Calculated properties

Ru₃Ni (space group P6̄m2, no. 187) by PBE => DOS within ~0.2 eV of E_F 1.016 states/eV per atom, mean carrier speed at the Fermi energy 4.039 10⁵ m/s, polycrystalline shear modulus in the Voigt-Reuss-Hill approximation 142.8 GPa, Young's modulus (Voigt–Reuss–Hill average) 365.0 GPa, C11 495.3 GPa, C12 174.9 GPa
AlB₃N₄ (space group Imm2, no. 44), at 1 GPa by PBE+D3(BJ) (remark: doubtful) => direction-averaged hole mass m_h (harmonic mean) 1.107 m_0